Computed values

free-standing (010) slab of polar orthorhombic (Pca21) Hf0.5Zr0.5O2 with 8 cation layers, polar c axis, layer-by-layer Hf/Zr ordering, 2 adsorbed H2O per face per 27 Å² surface unit cell / r2SCAN+rVV10 (remark: not checked against measurements) / film-center polar displacement along the bulk polar direction divided by the bulk polar displacement 104 % / in-plane polar displacement of cations relative to anions at the film centre (magnitude) 0.301 Å / mid-film cation–anion polar displacement (out-of-plane magnitude) 0.000 Å